First-principles data

[r2SCAN+rVV10] amorphous Si₃N₄, surface groups: 4.3 NH₂/nm² + 4.3 NH/nm², inhibitor layer of ethanethiol (bound by EtSH + NH2* → C2H5S* + NH3), 1.16 nm² surface unit cell, packing density 0.9 molecules/nm² (remark: one patch of a glass that a learned potential made; the slab has a lower form; this layer may not form): mean S-Si bond length to the surface = 2.19 Å, mean charge of a molecule's largest adsorbed fragment from Bader analysis = -0.73 e, dipole moment change per cell with respect to the uninhibited surface (positive end outward = positive) = -0.13 e Å